Calculated properties

| compound | symmetry | functional | shear modulus [GPa] | tensile modulus [GPa] | Poisson coefficient | crystal density [g/cm^3] | bulk modulus [GPa] | universal anisotropy factor A$_U$ |
|---|---|---|---|---|---|---|---|---|
| AuRhBa$_3$ | P2$_1$/m, #11 | r2SCAN | 8.0 | 20.9 | 0.31 | 6.43 | 16.4 | 2.3 |